[r²SCAN] Ag1 Ba1 Si3 (I4mm): volume = 21.0 Å³ per atom
[r²SCAN] MgSnP2 (I-42d): volume = 25.0 Å³ per atom
[HISS] ordered Mg0.2Hg0.8Se0.4Te0.6 (I-4m2): volume = 32.0 Å³ per atom
[HSE] LiCuSe (P-6m2): volume = 18.2 Å³ per atom